Simulation summary

r2SCAN run on BaPd7ClF15 [R3], (11-23) surface (remark: may be polar) finished: surface energy γ = 0.55 J m⁻²
r2SCAN run on Sr7Si21N32 [Pm, #6] finished: G = 102 GPa, Young's modulus E = 255 GPa
r2SCAN run on MnNi2CdSb2 [I-42d], (112) surface finished: surface energy γ = 1.03 J m⁻²
a learned potential, harmonic, on a structure that the potential relaxed and DFT didn't run on In7HfV7O28(CO4) [Cm] finished: lowest Γ-point optical phonon frequency from a machine-learned potential (negative if imaginary) = 60 cm⁻¹, ML-potential frequency of the top Gamma-point phonon excluding the LO shift = 1135 cm⁻¹, phonon ω_min over cell-doubling q (ML potential, < 0 if imaginary) = 43 cm⁻¹, most negative phonon frequency (MLIP, 0 if no imaginary modes) = 0 cm⁻¹, phonon ω_max (MLIP) = 1152 cm⁻¹, MLIP-predicted mean phonon wavenumber = 412 cm⁻¹
r2SCAN run on titanium niobium gallium germanide (Ti3NbGaGe7) [C2, #5], (130) surface plane finished: surface energy γ = 1.42 J m⁻²
HSE06 run on BaTiSiO5 [P21/c, #14] finished: atomic volume = 14.7 Å3/atom
r2SCAN+rVV10 run on Sb4Te3Se6(02-23) slab [P-3m1, #164] finished: surface energy γ = 0.31 J m⁻²
r2SCAN run on lithium indium nitride (LiIn2N2) [P63/mmc, #194] finished: atomic volume = 14.3 Å3/atom